Q: What does DFT (LDA) give for Ag2ZnBr4 (I-4)?
A: The V/N is 26.5 Å3/atom.